First-principles data

When a Ga atom (bonded to 5 O at 1.88 to 2.16 Å) in amorphous In-Ga oxide (In:Ga = 1:2) (defect-free, quenched sample 5) is calculated with r²SCAN (remark: such values missed their lab check; a learned potential made the glass), the nuclear quadrupole coupling constant C_Q of ⁷¹Ga is 22.1 MHz and the electric field gradient asymmetry parameter is 0.66.
We ran HSE06 on r2SCAN geometries on a Zn atom (neighbours O at 1.96, 1.96 and 2.00 Å; H at 1.71 Å; nearest metal Zn at 3.05 Å; 1.71 Å from the defect) at an O vacancy holding two H (charge 0; as two H on metals; the missing O was bonded to 2 In and 2 Zn; nearest metals Zn at 2.1 Å, In at 2.3 Å, In at 2.5 Å, In at 3.0 Å and Zn at 3.3 Å) in amorphous indium zinc oxide with an atomic In:Zn ratio of 2:1 (remark: such values missed their lab check; a learned potential made the glass; includes a lasting rearrangement of the glass) and found that its QCC C_Q for Zn-67 is -16.6 MHz and its electric field gradient asymmetry parameter is 0.74.
When the point defect Ru_Ge in Ge (under the most favourable growth conditions for the dopant, Δμ_Ru = -0.82 eV and Δμ_Ge = 0 eV relative to the elemental phases) is calculated with r2SCAN with HSE06 band edges (remark: an unsure finite-size correction; the defect may not keep this charge in a larger cell; not checked against measurements), the E_form at the VBM (q = -3) is 5.08 eV.
When a shorted capacitor of wurtzite AlN (0001) between Pt(111) electrodes (8 cation planes thick, fcc Pt strained to fit the film, abrupt single-domain model, with 1 N added for each outermost cation at its top interface, at the top electrode) is calculated with RPBE on r2SCAN+rVV10 geometries (remark: the same calculation in r2SCAN+rVV10 missed its lab check; an electrode reconstructed; includes any change in the interface's bonding), the Δφ_Bn on switching P from pointing toward the electrode to pointing away from it is 1.68 eV.
When a C atom (in a molecule with no bond to the surface; bonded to 2 N) of intact adsorbed 1,3-dimethylimidazol-2-ylidene on trimethylsilylated α-cristobalite SiO2(101) (2.4 OSiMe3/nm², 2.4 OH/nm²) (surface coverage 0.61 nm⁻²) is calculated with HSE06 ΔSCF on r2SCAN+rVV10 geometries (remark: its lab check passed, but had no case like this; one of several forms of this termination), the BE(C 1s) relative to E_vac of the surface prior to adsorption (single-line experimental calibration) is 290.44 eV.
We ran HSE06 on monolayer puckered GeS (free-standing) containing Si_Ge (remark: the defect holds the carrier little better than the perfect sheet does; such values missed their lab check) and found that its (2+/+) double donor level above the valence band is -0.65 eV, its (2+/+) double donor level below the conduction band is 3.11 eV and its (+2/+1) transition level referenced to vacuum is -6.24 eV.
When Cl substituting for Cu at the (101)[010] symmetric tilt grain boundary in θ-CuAl2 (1.08 solute atoms/nm²) is calculated with RPBE (remark: not checked against measurements; a lower structure of the clean boundary exists), the segregation energy from the same sort of site in bulk CuAl2 (negative if bound) at the most stable site is -1.05 eV.
We ran PBE0-D3(BJ)//ωB97X-D3(BJ) on the reactant complex of the gas-phase oxidative addition Rh(Me-amd)(CO)2 + CH3OH → RhH(Me-amd)(CH3O)(CO)2 (singlet; Me-amd: N,N'-dimethylacetamidinate) (remark: not checked against measurements) and found that its relative enthalpy at 298 K (vs. separated reactants) is -24.1 kJ mol⁻¹.
When a Zn atom (bonded to 4 O; 3.90 Å from the defect) at an O vacancy holding one H (charge +1; as H on metal; the missing O was bonded to 1 Ga and 3 Zn; nearest metals Zn at 1.7 Å, Zn at 2.3 Å, Zn at 2.5 Å, Zn at 2.6 Å and Ga at 3.3 Å) in amorphous gallium zinc oxide with an atomic Ga:Zn ratio of 1:2 is calculated with LAK on r2SCAN geometries (remark: such values missed their lab check; a learned potential made the glass; includes a lasting rearrangement of the glass), the QCC C_Q for Zn-67 is -37.8 MHz.
When the band of the Al-O stretch of OH bonded to two Al (3 modes per cell) at the reacting site after the step O-H* + HfBr4 → O-HfBr3* + HBr on hydroxylated α-Al2O3(0001), with 15.3 bridging OH per nm² (1.4 nm² cell) is calculated with r2SCAN+rVV10 (remark: the product may have lower forms), the mean length of the bonds involved in the stretch is 1.797 Å and the longitudinal interatomic force constant (Cartesian IFC) of the bond is 12.1 eV/Å².
When Mo at the Σ5(001) twist GB in fcc Rh (substitutional solute on the Rh site, 1.38 atoms nm⁻²) is calculated with r²SCAN, the minimum Mo–Rh separation is 2.60 Å, the molybdenum solute charge by Bader partitioning is 1.09 e and the increase in normal expansion over the pure, solute-free grain boundary is 0.01 Å.
We ran LAK on r2SCAN geometries on an O atom (bonded to 2 In and 1 Ga; 2.60 Å from the defect) at interstitial H (charge -1; as H on metal; nearest metals In at 1.9 Å, In at 2.3 Å, Ga at 3.0 Å, Ga at 3.1 Å and In at 3.2 Å) in amorphous indium gallium oxide with an atomic In:Ga ratio of 2:1 (remark: such values missed their lab check; a learned potential made the glass; usually not the lowest form at this charge) and found that its oxygen-17 quadrupolar coupling C_Q is 3.64 MHz.
We ran r2SCAN on HSE06 geometries on the point defect Pt_Hf in HfZrO4 (space group Pc, #7) (polar orthorhombic phase, Hf and Zr in alternate (001) planes, charge +1, spin 1/2, about C1 symmetry, nucleus: O with 1 Pt at 1.97 Å and 2 Zr at 2.06 to 2.22 Å, 2.91 Å from the atom with the most spin) (remark: in a test radical the isotropic part was over 25% off the all-electron value) and found that its ¹⁷O A_iso is -10.0 MHz and its ¹⁷O dipolar hyperfine coupling T (A∥ = a_iso + 2T) is -7.99 MHz.
We ran r2SCAN+rVV10 on a 5-atom Mn cluster on TiN(111) terminated by a complete F layer at the positions of the next N layer (lowest-energy geometry found, no chemical reaction with the support) (remark: this method missed its lab check; a larger cell may hold a lower, longer shape; rests on an intact structure that is metastable against reacting with the surface; an idealized termination) and found that its energy per atom to break the cluster up completely into isolated adatoms on the surface is 1.32 eV, its E_b = (E_slab + n E_atom − E_cluster/slab)/n is 1.47 eV and its fragmentation energy, N → 3 + 2 atoms, both fragments adsorbed is 2.68 eV.
We ran RPBE//r2SCAN+rVV10 on the reaction MeOH → OMe* + H* (dissociative adsorption) on InAs(110) clean surface (A = 1.57 nm² per surface cell) (remark: not checked against measurements) and found that its precursor-state adsorption energy before reaction (negative = bound) is -0.31 eV, its reaction energy from separated reactants to product is 0.75 eV and its reaction energy ΔE, separated reactants → product, at the most favorable site found is 0.38 eV.
We ran LAK on r2SCAN geometries on an O atom (bonded to 3 Ga; 2.55 Å from the defect) at an O vacancy holding one H (charge -1; as H on metal; the missing O was bonded to 3 Ga; nearest metals Ga at 1.8 Å, Ga at 1.8 Å, Ga at 2.5 Å, Ga at 3.4 Å and Ga at 3.7 Å) in amorphous gallium zinc oxide with an atomic Ga:Zn ratio of 5:1 (remark: such values missed their lab check; a learned potential made the glass; metals trap two of the electrons) and found that its oxygen-17 quadrupolar coupling C_Q is 4.75 MHz.
We ran HSE06 on Sc_Zr-Ta_Zr in monoclinic ZrO2 (charge +1, spin 1/2, about C1 symmetry, nucleus: Zr with 7 O at 2.06 to 2.23 Å, 2.2 Å from the atom with the most spin) and found that its quadrupolar coupling constant of ⁹¹Zr is -26.8 MHz, its asymmetry parameter η is 0.20, its Voronoi atomic spin population ρ is -0.012 electrons, its s contribution to the site's PAW-sphere spin magnetisation is -0.003 electrons, its p-orbital spin population in the atom's PAW sphere is -0.001 electrons and its atomic d spin population ρ_d (PAW sphere) is -0.009 electrons.
When Ni(CO)4 on Ni-terminated δ-Ni2Si(100) (b < a < c setting) with 3.8 CO nm⁻² preadsorbed (in-plane cell area 1.05 nm²) is calculated with optB88-vdW//rev-vdW-DF2 (remark: the same calculation in rev-vdW-DF2 missed its lab check on clean surfaces; the layer rearranges into a higher form than its reference, and a lower one may exist; it may split as it lands; an adsorbed state may be short-lived), the shift in adsorption energy vs. the clean surface (positive if weaker) is 0.24 eV.
We ran rev-vdW-DF2//r2SCAN+rVV10 on the etch step (*N)2(*NH)SiF + HF(g) + H2O(g) → (*N)(*NH)SiF2 + *NH + H2O(g) (HF breaking the Si-N back bond (to *N), with H2O as the proton's relay) on amorphous Si3N4 with 4.3 F and 4.3 NH per nm² (at the Si that starts bonded to F at 1.59, N at 1.69, N at 1.80 and N at 1.84 Å, whose 1.80 Å bond breaks, 1.16 nm² cell) (remark: r2SCAN+rVV10 missed its lab check on barriers; a lower path may exist; its edge-sharing tetrahedra may be unusually reactive; one patch of a glass that a learned potential made; one site of one small amorphous model; the surface is metastable, as it has a lower form) and found that its E_a (from the adsorbed state) is 1.17 eV, its transition-state energy relative to the separated reactants is 0.01 eV and its reverse activation barrier with respect to the adsorbed final state is 0.58 eV.
When the dissociation of [Pt(C2H3O2)(H2O)3]⁺ into [Pt(C2H3O2)(OH)(H2O)2] and H⁺ in aqueous solution (ligand, in any protonation state: acetate) is calculated with r2SCAN-D4/SMD//B3LYP-D4 with 12 explicit outer waters (remark: the same calculation in ωB97M-V/SMD missed its lab check; the method's mean absolute error on like measurements is 2.6 log units), the dissociation constant (pKa, 25 °C) is -0.3.
When gaseous (CF3)2CO (name: hexafluoroacetone) is calculated with G0W0@ωB97X-D3(BJ)//ωB97X-D3(BJ) (remark: not checked against measurements), the vertical ionization energy from occupied level 10 (counted from the HOMO, degenerate levels as one) is 21.2 eV, the vertical ionization energy from occupied level 11 (counted from the HOMO, degenerate levels as one) is 21.6 eV, the vertical ionization energy from occupied level 12 (counted from the HOMO, degenerate levels as one) is 22.9 eV, the vertical ionization energy from occupied level 13 (counted from the HOMO, degenerate levels as one) is 24.8 eV, the vertical ionization energy from occupied level 14 (counted from the HOMO, degenerate levels as one) is 26.2 eV and the vertical ionization energy from occupied level 15 (counted from the HOMO, degenerate levels as one) is 34.9 eV.
We ran r2SCAN+rVV10//rev-vdW-DF2 on IrH(PF3)4* → Ir(PF3)4* + H* on Ir(111) precovered with 5.0 O/nm² (in-plane cell area 1.61 nm²) (remark: the same calculation in rev-vdW-DF2 missed its lab check on clean surfaces' barriers; a pose with a barely broken bond is lower; an adsorbed state may be short-lived; the saddle is mainly another motion than the bond's breaking) and found that its reverse reaction barrier with respect to separately adsorbed products is 0.81 eV.
We ran HISS on O on N's site with added H near the interface of pseudomorphic Al0.25Ga0.75N on GaN(0001) (4.2 Å into the GaN from its (0001) gallium-face interface with Al0.25Ga0.75N (interface 1)) (remark: one site in one model; the passivant doesn't stay bonded at the defect; not checked against measurements) and found that its binding energy relative to an isolated H atom (positive if bound) with the Fermi level at the valence band maximum of GaN is 3.05 eV, its H binding energy E_b (free-atom reference, positive if bound, E_F at GaN midgap) is 1.02 eV and its energy released on binding a free H atom with the Fermi level at the bottom of the GaN conduction band is 1.59 eV.
When Zn2SnO4 (P4122), with 25% of Sn replaced by Ti (3.1 × 10^21 cm^-3) (neutral dopants in a periodic supercell, undoped r2SCAN lattice parameters, without SOC) is calculated with r²SCAN (remark: the same calculation in HSE06 missed its lab check), the theoretical ΔE_g on doping (host-like band edges) is 0.331 eV.
When Si_Hf-V_O in monoclinic HfO2 (oxygen site having 3 hafnium neighbours, mean distance 2.08 Å, excess of spin-up over spin-down worth 1 μB at charge +1 and 0 μB at charge 0, charge 0 relaxed to a metastable form) is calculated with HISS (remark: one charge is never the lowest (negative U); the host also self-traps holes; such values missed their lab check), the photoluminescence linewidth at 0 K for recombination of a valence-band hole with the defect in charge state 0 is 0.52 eV.
We ran RPBE on cubic ZrC (space group Fm-3m, #225) (shear plane (111), shear direction [11-2], remaining stresses zero) (remark: the same calculation in r2SCAN missed its lab check; in r2SCAN an instability sets in before the peak) and found that its ideal shear strength (ISS) taken as the first peak in true stress is 44.7 GPa.
When gaseous MoO2(NH2) (name: amidodioxomolybdenum) is calculated with G0W0@ωB97X-D3(BJ)//ωB97X-D3(BJ) (remark: not checked against measurements), the vertical ionization energy from occupied level 13 (counted from the HOMO, degenerate levels as one) is 27.5 eV and the vertical ionization energy from occupied level 14 (counted from the HOMO, degenerate levels as one) is 28.2 eV.
When the intermediate in the aqueous cleavage of the Si-Si bond of SiH3-SiH3 (a cluster model of silicon) by HF (4 further explicit waters, etchant at 1 mol/L, associative path; at this point: adduct) is calculated with B3LYP-D4/C-PCM, the Si–Si_LG distance (LG: leaving group) is 2.347 Å, the interatomic distance between Si and F in the new bond is 1.934 Å and the angle between the newly formed bond and the leaving-group bond is 91 °.
We ran binary-encounter-Bethe (BEB) theory on G0W0 levels//ωB97X-D3(BJ) on gaseous Ga(OAc)3 (name: tris(acetato)gallium) (remark: not checked against measurements) and found that its total electron impact ionisation cross-section at 100 eV is 25.7 Å², its total electron impact ionisation cross-section at 200 eV is 21.9 Å², its total electron impact ionisation cross-section at 500 eV is 13.7 Å² and its total electron impact ionisation cross-section at 1000 eV is 8.57 Å².
We ran r²SCAN on a Ga atom (bonded to 4 O; 3.11 Å from the defect) at interstitial H (charge +1; as a hydroxyl; nearest metals Ga at 2.4 Å, Ga at 2.7 Å, Ga at 3.1 Å, Ga at 3.3 Å and Ga at 3.3 Å) in amorphous Ga2O3 (a-Ga2O3) (remark: such values missed their lab check; a learned potential made the glass) and found that its nuclear quadrupole coupling constant C_Q of ⁷¹Ga is -21.6 MHz and its electric field gradient asymmetry parameter is 0.18.
When the reaction NH2N* → NH2* + N* on Pt(111) is calculated with r2SCAN+rVV10//rev-vdW-DF2 (remark: the same calculation in rev-vdW-DF2 missed its lab check), the activation energy from the adsorbed reactant is 1.13 eV.
We ran r2SCAN+rVV10 on initially bare GaAs(110), after adsorbing 4.4 HBr per nm² (1.35 nm² cell) (remark: this method missed its lab check on level shifts) and found that its valence band maximum of the slab's upper half relative to vacuum is -6.12 eV and its E_LUMO − E_vac for the upper half of the slab is -4.53 eV.